Within DFT-PBE, Si2P2O [Cmc21] (-1% biaxial strain in the (001) plane) is found to have an average volume per atom of 18.7 Å³ per atom.

Within DFT-PBE, an isolated sheet of HfZrO<sub>3</sub>Te (+2% uniaxial strain along a shortest lattice vector) is found to have a theoretical E<sub>g</sub>^dir of 0.991 eV.

Within DFT (LDA), CoCuSn2 [P-6m2] is found to have an electronic DOS in a window of about ±0.2 eV centered on the Fermi energy of 0.781 states/eV per atom.

Within PBE+D3(BJ), indium gallium sulfide (In<sub>3</sub>GaS<sub>4</sub>) [Pm] is found to have a reciprocal of the direction-averaged inverse hole effective mass of 0.283 m_0, a shear modulus (VRH average) of 17.98 GPa, a modulus of elasticity (Hill average) of 45.13 GPa and a ν (Hill average) of 0.255.

barium aluminum germanide (BaAlGe) [P-6m2] (+0.75% biaxial strain in the (0001) plane) was studied in PBE+D3(BJ), where its average volume per atom equals 28.0 Å³ per atom.

Within DFT (LDA), MoWS<sub>2</sub>Se<sub>2</sub> [P-6m2] (remark: doubtful: it includes the strain energy of another functional's geometry) is found to have a heat of formation of -0.86 eV per atom.

Within PET-MAD-S 1.6 (machine-learned potential), ZrSi3C2Ge2 [Pmm2] is found to have a lowest ω<sub>opt</sub>(Γ) (< 0 if imaginary) of 53.13 cm⁻¹.

Within DFT-PBE, calcium tungsten nitride (Ca<sub>2</sub>WN<sub>2</sub>) [C2/m] is found to have a minimum first-shell distance around Ca of 2.383 Å and a first-shell Ca bond distance (max.) of 2.682 Å.

Within CHGNet 0.3.0 (machine-learned potential), BaSrTiZrO<sub>6</sub> [F-43m] (-0.8% biaxial strain in the (001) plane) is found to have an average volume per atom of 13.7 Å³ per atom.

Within PBE+D3(BJ), Bi4S3Te3 [R3m] (+4.5% biaxial strain in the (001) plane, other dimensions held) is found to have a strain energy of 36.25 meV per atom and a half-trace of the in-plane stress tensor (compression negative) of 4.009 GPa.

LaLuCu2O4 [C2/m] was studied in DFT-PBE, where its reciprocal of the direction-averaged inverse hole effective mass equals 2.304 m_0.

hcp Al was studied in LAK, where its electronic DOS in a window of about ±0.2 eV centered on the Fermi energy equals 0.367 states/eV per atom and its average v<sub>F</sub> equals 15.53 10⁵ m/s.

In experiments on Ba0.5Sr0.5TiO3 (alloy, Pm-3m), the electronic permittivity is 5.48 (298 K, square of refractive index, film deposited at 50% OMR, refractive index squared) and the refractive index is 2.37 (film, at 600 nm, 298 K). Within DFT-PBEsol, BaSrTi2O6 [I4mm] (+4.5% uniaxial strain along [100]) is found to have a lowest ω<sub>opt</sub>(Γ) (< 0 if imaginary) of -226.5 cm⁻¹, an average ε<sub>∞</sub> of 6.567 and a directionally averaged long-wavelength refractive index of 2.563.

Within DFT-PBEsol, tantalum niobium oxide (TaNbO<sub>5</sub>) [Pm] (-2.25% uniaxial strain along [100]) (remark: doubtful) is found to have a conduction-band effective mass of 0.53 m_0.

Within DFT-PBE, YAlN2 [P4/mmm] is found to have a conduction-band effective mass of 0.07 m_0.

Experimentally, TiCo2Sn (Fm-3m) has a = 6.077 Å (Heusler) and a density of 8.49 g/cm³ (AlCu2Mn type, X-ray density). Within DFT-PBEsol, Heusler TiCo2Sn [Fm-3m] is found to have a unit cell dimension a of 6.005 Å, a density of 8.726 g cm⁻³ and a mean NN distance of 2.600 Å.

Within DFT-PBE, TlCaCl3 [Pm-3m] (on the lattice of CsCaCl3) is found to have a shear modulus (VRH average) of 10.90 GPa, a modulus of elasticity (Hill average) of 27.77 GPa, a single-crystal elastic constant C11 of 45.00 GPa, a single-crystal elastic constant C12 of 8.27 GPa and a single-crystal elastic constant C44 of 7.57 GPa.

Within WC, platinum silicide (Pt<sub>2</sub>Si) [P6<sub>3</sub>/mmc] is found to have an electronic DOS in a window of about ±0.2 eV centered on the Fermi energy of 0.408 states/eV per atom.

Within LAK, SbGaNAs [R3m] is found to have an electronic DOS in a window of about ±0.2 eV centered on the Fermi energy of 0.389 states/eV per atom and an average v<sub>F</sub> of 5.734 10⁵ m/s.

Ta3Nb2VN6 [P3] (+2.4% biaxial strain in the (0001) plane) was studied in optB86b-vdW, where its theoretical band-gap energy equals 0.00 eV.

silver indium silicide (Ag<sub>2</sub>In<sub>2</sub>Si) [Cm] (at 8 GPa) was studied in DFT-PBEsol, where its first-shell In bond distance (max.) equals 3.066 Å and its ΔV/V equals -9.316 %.

Experiment gives unstrained TiO2 (rutile, P42/mnm) a band gap of 3.0 eV (direct). Within GW (G₀W₀@PBE), rutile TiO2 [P42/mnm] (+1.5% shear strain between [100] and [001]) is found to have a theoretical band-gap energy of 3.05 eV.

indium gallium aluminum antimonide (InGa<sub>2</sub>Al<sub>2</sub>Sb<sub>5</sub>) [Cm] was studied in DFT-PBE, where its minimum first-shell distance around Ga equals 2.691 Å and its first-shell Ga bond distance (max.) equals 2.709 Å.

Within DFT-PBE, cobalt zinc germanide (Co<sub>7</sub>Zn<sub>6</sub>Ge<sub>2</sub>) [Fd-3m] is found to have a magnetic moment of 0.03 Bohr magnetons per atom.